Computed values

SnSi5C6 in P-4m2, Bi substituting for Sn, 1 in 4
functional: PBEsol+D3(BJ)
remark: doubtful: it includes the strain energy of another functional's geometry
substitution energy: 3.10 eV

CsCl-type PdAl, W dopant on a Pd site, 1 in 16
functional: DFT-r2SCAN
remark: doubtful
substitution energy: 2.32 eV

Ag<sub>2</sub>Cu<sub>5</sub>Al<sub>5</sub> in P3m1, Ni dopant on an Ag site (next to 9 Ag and 3 Cu), 1 in 8
functional: DFT-r2SCAN
substitution energy: 0.44 eV

SrIr<sub>2</sub>P<sub>2</sub> in P3<sub>2</sub>, Ni dopant on an Ir site (site 2 of 2), 1 in 18
functional: DFT-r2SCAN
substitution energy: 0.74 eV

CoNi<sub>3</sub>CuAl<sub>5</sub> in P4mm, Pt dopant on a Ni site (site 1 of 3), 1 in 12
functional: DFT-PBEsol
substitution energy: -0.52 eV

rhombohedral KNbO3 in R3m, Pb substituting for K, 1 in 7
functional: GAM
remark: doubtful: it includes the strain energy of another functional's geometry
substitution energy: 2.80 eV

Mg<sub>10</sub>LaPd<sub>2</sub> in Fmmm, Ca dopant on a La site, 1 in 4
functional: BEEF-vdW
remark: doubtful: it includes the strain energy of another functional's geometry
substitution energy: 0.40 eV

Y<sub>3</sub>Ru<sub>2</sub>Au in P4/mmm, Cu dopant on an Au site, 1 in 4
functional: PET-OMAD-S (machine-learned potential)
substitution energy: 1.26 eV

TiPdTe<sub>4</sub> in P-3m1, Sn dopant on a Ti site, 1 in 4
functional: MACE-MPA-0 (machine-learned potential)
remark: doubtful: it includes the strain energy of another functional's geometry
substitution energy: 1.50 eV

χ-WCo<sub>3</sub>, Sb dopant on a Co site, 1 in 18
functional: optPBE-vdW
remark: doubtful: it includes the strain energy of another functional's geometry
substitution energy: 2.12 eV

Cs<sub>2</sub>TeO<sub>3</sub> in P3, Ga dopant on a Te site, 1 in 6
functional: PET-OMat-S (machine-learned potential)
substitution energy: 1.04 eV

2H-TaSe<sub>2</sub>, N dopant on a Se site, 1 in 16
functional: r2SCAN+rVV10
remark: doubtful: it includes the strain energy of another functional's geometry
substitution energy: 0.66 eV

Hg<sub>2</sub>Zn<sub>3</sub>Se<sub>4</sub>Te in Cm, Al dopant on a Hg site (site 2 of 2), 1 in 6
functional: PBEsol+D3(BJ)
remark: doubtful: it includes the strain energy of another functional's geometry
substitution energy: -0.84 eV

Zr3Fe in Cmcm, Ru substituting for Fe, 1 in 6
functional: MS1
remark: doubtful: it includes the strain energy of another functional's geometry
substitution energy: -0.79 eV

BaH4O2I2 in C2/c, S substituting for I, 1 in 8
functional: r2SCAN+rVV10
remark: doubtful: it includes the strain energy of another functional's geometry
substitution energy: 2.53 eV

wurtzite AlN in P6<sub>3</sub>mc, Br dopant on a N site, 1 in 36
functional: DFT-HSE06
substitution energy: 9.98 eV

Ga<sub>8</sub>TeSe<sub>3</sub>S<sub>4</sub> in Pm, Br dopant on a S site (site 1 of 4), 1 in 8
functional: HSE06+D3(BJ)
remark: doubtful: it includes the strain energy of another functional's geometry
substitution energy: 1.38 eV

Cd<sub>2</sub>Sn<sub>2</sub>P<sub>3</sub>Sb in C2, Si dopant on a P site (site 2 of 2), 1 in 12
functional: DFT-HSE06
substitution energy: 1.62 eV

sudovikovite (PtSe<sub>2</sub>), Sn dopant on a Pt site, 1 in 9
functional: HSE06+D3(BJ)
remark: doubtful: it includes the strain energy of another functional's geometry
substitution energy: 0.40 eV

ilmenite NiTiO<sub>3</sub> in R-3, vanadium dopant on a Ni site, 1 in 8
functional: DFT-r2SCAN
substitution energy: -2.39 eV

scheelite-type CaMoO<sub>4</sub>, Si dopant on an O site, 1 in 16
functional: DFT-r2SCAN
substitution energy: 7.18 eV

Hf5RuZn4 in P4/mmm, Ti substituting for Hf (site 1 of 3), 1 in 20
functional: WC
remark: doubtful: it includes the strain energy of another functional's geometry
substitution energy: 0.04 eV

MoP<sub>2</sub> in Cmc2<sub>1</sub>, Y dopant on a Mo site, 1 in 12
functional: DFT-PBEsol
substitution energy: 1.11 eV

Cu<sub>2</sub>HgGeS<sub>2</sub>Se<sub>2</sub> in C2, Bi dopant on a Se site, 1 in 8
functional: vdW-DF3-opt2
remark: doubtful: it includes the strain energy of another functional's geometry
substitution energy: 1.28 eV

Cd<sub>3</sub>HgZn<sub>4</sub>Te<sub>8</sub> in R3m, Ga dopant on a Zn site (site 2 of 4), 1 in 12
functional: BEEF-vdW
remark: doubtful: it includes the strain energy of another functional's geometry
substitution energy: 0.79 eV

ZnInGeAs<sub>3</sub> in Cm, Ga dopant on a Zn site, 1 in 6
functional: DFT-HSE06
remark: doubtful: it includes the strain energy of another functional's geometry
substitution energy: 0.23 eV

Mg<sub>4</sub>IrRhSn<sub>2</sub> in P-6m2, Ni dopant on a Rh site, 1 in 4
functional: OFR2
remark: doubtful: it includes the strain energy of another functional's geometry
substitution energy: 0.60 eV

GeS<sub>2</sub> in Fdd2, Li dopant on a Ge site (site 1 of 2), 1 in 12
functional: PET-MAD-S 1.6 (machine-learned potential)
substitution energy: 0.62 eV

MoNi<sub>5</sub> in F-43m, Fe dopant on a Mo site, 1 in 4
functional: DFT (LDA)
remark: doubtful: it includes the strain energy of another functional's geometry
substitution energy: 1.31 eV

ordered PbS<sub>0.75</sub>Se<sub>0.25</sub> in Pmmm, Cl dopant on a Se site, 1 in 4
functional: MACE-MPA-0 (machine-learned potential)
remark: doubtful: it includes the strain energy of another functional's geometry
substitution energy: -0.49 eV

NiP<sub>2</sub> in Pnnm, Cu dopant on a Ni site, 1 in 8
functional: DFT-HSE06
substitution energy: 2.29 eV

Si<sub>4</sub>C<sub>3</sub>Ge in Amm2, Sb dopant on a Ge site, 1 in 4
functional: PET-OMat-S (machine-learned potential)
substitution energy: 2.52 eV